Calculated properties

Task: estimate the optB86b-vdW on r2SCAN geometries result for K impurity in dipalladium silicide [P-62m] (rich limits set by the pure elements or spontaneous vacancies, ignoring other compounds) (remark: the same calculation in r2SCAN missed its lab check; this route is in doubt).
Answer: equilibrium activation energy of diffusion by Pd vacancies, from its most stable site (Pd-rich) 3.43 eV and equilibrium activation energy of diffusion by Pd vacancies, from its most stable site (Si-rich) 1.38 eV